Computed values

compound & case & theory & result \\
\hline
t-BaF$_{4}$Sn & vacant fluorine site (VF), direct coordinates 0.25 0.25 0.81, Wyckoff symbol 2c & r2SCAN+rVV10 with HSE06 band edges & charge-state transition level (+/0) referenced to the VBM 3.50 eV; charge-state transition level (+/0) under the CBM 0.91 eV; charge-state transition level (0/−) referenced to the VBM 4.22 eV; charge-state transition level (0/−) under the CBM 0.18 eV \\
tellurite (O$_{2}$Te) & substitutional chlorine impurity at the oxygen site (ClO), direct coordinates 0.21 0.08 0.67, Wyckoff symbol 8c & DFT-HSE06 & charge-state transition level (+/−) referenced to the VBM 2.76 eV; charge-state transition level (+/−) under the CBM 0.53 eV \\